DFT results

wurtzite AlN, (Si_Al + Zr_Al) complex, charge +1, spin 1/2, about C1 symmetry, nucleus: Al with 4 N at 1.87 to 1.92 Å, 2.99 Å from the atom with the most spin by r2SCAN on HSE06 geometries (remark: the isotropic part lacks core polarization) → isotropic ²⁷Al hyperfine coupling a 27.1 MHz, axial ²⁷Al hyperfine coupling b (A∥ = a + 2b) -0.36 MHz